Simulation summary

According to DFT-HSE06, interstitial O atom in the vicinity of the a-La₂O₃/a-SiO₂ interface (depth 4.8 Å in amorphous SiO₂ measured from interface 2, bonds to 1 O and 1 Si in the 0 charge state and to 2 Si in the -2 state) (remark: one site in one model; one charge is only metastable; includes a wider rearrangement of the stack; the defect moves or rebonds away from this site; not converged with the cell's size; its depth differs with its charge; this method missed its lab check) has a -1/-2 CTL referenced to the VBM of amorphous La₂O₃ of -0.43 eV, an E_CBM(a-La₂O₃) − ε(-1/-2) of 5.15 eV, a -1/-2 CTL referenced to the VBM of amorphous SiO₂ of 1.78 eV and an E_CBM(a-SiO₂) − ε(-1/-2) of 5.69 eV.